DFT results

* a-InGaZnO₄ at a low density of 5.24 g/cm³, O atom (neighbours Ga at 1.85 Å (which has 4 O), Ga at 1.99 Å (5 O), In at 2.23 Å (6 O), In at 2.47 Å (5 O); 3.33 Å from the defect) at an O vacancy (charge +2; the missing O was bonded to 2 Ga and 1 Zn; nearest metals Zn at 2.3 Å, Ga at 2.5 Å, Ga at 2.7 Å, In at 3.3 Å and Ga at 3.8 Å): HSE06 ΔSCF on r2SCAN geometries (remark: not checked against measurements; a learned potential made the glass; includes a lasting rearrangement of the glass; without the cell's charged background, about 0.2 eV higher per unit of positive charge) O 1s XPS binding energy shift vs. the mean over O atoms in the defect-free film 0.03 eV